{"formula": "amorphous InGaZnO4 quenched at 270 K/ps", "case": "Zn atom (bonded to 4 O; 3.54 Å from the defect) at an O vacancy holding two H (charge 0; as two H on metals; the missing O was bonded to 1 In, 1 Ga and 2 Zn; nearest metals Ga at 1.8 Å, Zn at 2.0 Å, In at 2.2 Å, Zn at 2.3 Å and In at 3.6 Å)", "xc": "HSE06 on r2SCAN geometries", "remark": "such values missed their lab check; a learned potential made the glass", "quadrupole coupling C_Q of ⁶⁷Zn [MHz]": 24.9}
{"formula": "amorphous oxide with a metal composition of In:Ga:Zn = 1:3:6", "case": "Zn atom (bonded to 3 O; to 4 O without the defect; 2.92 Å from the defect) at an O vacancy (charge +2; the missing O was bonded to 1 Ga and 3 Zn; nearest metals Ga at 2.1 Å, Zn at 2.4 Å, Zn at 2.4 Å, Zn at 2.6 Å and Zn at 2.9 Å)", "xc": "r²SCAN", "remark": "such values missed their lab check; a learned potential made the glass; includes a lasting rearrangement of the glass", "quadrupole coupling C_Q of ⁶⁷Zn [MHz]": 41.0, "field-gradient asymmetry η": 0.28}
{"formula": "indium zinc oxide (amorphous, 1 In per 3 Zn)", "case": "Zn atom (bonded to 5 O; 3.76 Å from the defect) at an O vacancy (charge +2; the missing O was bonded to 1 In and 3 Zn; nearest metals Zn at 1.9 Å, In at 2.6 Å, Zn at 2.7 Å, Zn at 2.7 Å and Zn at 3.1 Å)", "xc": "r²SCAN", "remark": "such values missed their lab check; a learned potential made the glass", "quadrupole coupling C_Q of ⁶⁷Zn [MHz]": 13.8, "field-gradient asymmetry η": 0.78}
{"formula": "amorphous Ga-Zn oxide (Ga:Zn = 1:5)", "case": "Zn atom (bonded to 3 O; 3.90 Å from the defect) at an O vacancy (charge +2; the missing O was bonded to 4 Zn; nearest metals Zn at 2.3 Å, Zn at 2.7 Å, Zn at 2.8 Å, Zn at 3.4 Å and Zn at 3.7 Å)", "xc": "HSE06 on r2SCAN geometries", "remark": "such values missed their lab check; a learned potential made the glass", "quadrupole coupling C_Q of ⁶⁷Zn [MHz]": 54.6}
{"formula": "amorphous In-Ga-Zn oxide (In:Ga:Zn = 3:1:2)", "case": "Zn atom (bonded to 4 O at 1.96 to 2.08 Å), defect-free, quenched sample 1", "xc": "LAK on r2SCAN geometries", "remark": "such values missed their lab check; a learned potential made the glass", "quadrupole coupling C_Q of ⁶⁷Zn [MHz]": 19.6}
{"formula": "amorphous In-Ga-Zn oxide (In:Ga:Zn = 4:2:3)", "case": "Zn atom (bonded to 4 O; 3.96 Å from the defect) at an O vacancy holding one H (charge +1; as H on metal; the missing O was bonded to 2 In and 2 Ga; nearest metals Ga at 1.8 Å, Ga at 2.1 Å, In at 2.5 Å, In at 2.5 Å and Zn at 3.2 Å)", "xc": "HSE06 on r2SCAN geometries", "remark": "such values missed their lab check; a learned potential made the glass", "quadrupole coupling C_Q of ⁶⁷Zn [MHz]": 21.4}
{"formula": "amorphous oxide with a metal composition of In:Ga:Zn = 2:1:1", "case": "Zn atom (bonded to 4 O; 3.86 Å from the defect) at an O vacancy holding one H (charge +1; as H on metal; the missing O was bonded to 1 Ga and 2 Zn; nearest metals Ga at 1.9 Å, Zn at 2.0 Å, Zn at 2.8 Å, Zn at 3.0 Å and Zn at 3.3 Å)", "xc": "HSE06 on r2SCAN geometries", "remark": "such values missed their lab check; a learned potential made the glass", "quadrupole coupling C_Q of ⁶⁷Zn [MHz]": 25.5}
{"formula": "gallium zinc oxide (amorphous, 1 Ga per 2 Zn)", "case": "Zn atom (bonded to 4 O; 3.61 Å from the defect) at interstitial H (charge -1; as a hydroxyl; nearest metals Zn at 2.5 Å, Zn at 2.7 Å, Zn at 2.8 Å, Ga at 2.9 Å and Ga at 3.0 Å)", "xc": "HSE06 on r2SCAN geometries", "remark": "such values missed their lab check; a learned potential made the glass; it may ionize in a larger cell; metals trap two of the electrons, and in HSE06 such forms are almost never as stable as charge +1", "quadrupole coupling C_Q of ⁶⁷Zn [MHz]": -18.4}